Calculated properties

formula, space group, theory, permittivity at 633 nm (ε1), permittivity at 633 nm (ε2)
PdCu4Au, "P2_1/m, #11", r2SCAN, -11, 13
Ca2PdN, "Cmcm, #63", r2SCAN, 5.7, 11
LaCuGeF, "P4/nmm, #129", r2SCAN, 14, 8.5
Sc5Ru6Sn, "Cmmm, #65", r2SCAN, 6.4, 10
LaScAl, "P4/nmm, #129", r2SCAN, -4.0, 20
SrPd2GaGe, P4/nmm, r2SCAN, -11, 9.9
Ca5Ga, "P4/mmm, #123", r2SCAN, -8.7, 5.1
MgRuZn4, "Immm, #71", r2SCAN, 9.1, 18
CaLa2Au8, C2/m, r2SCAN, -6.9, 13
Ni4Ge3Si, "P2_1/m, #11", r2SCAN, 2.9, 24
beta-Au7Ga2, -, r2SCAN, -15, 18
TiTaCrRh, "P4mm, #99", r2SCAN, 5.5, 33